Within r2SCAN, tetragonal Ca4Ir4Ga2SiGe (space group I4mm) is found to have a unit-cell parameter a of 5.970 Å, a length of lattice vector c of 13.80 Å, a mass density of 7.894 g/cm^3 and an avg. NN distance rNN of 2.644 Å.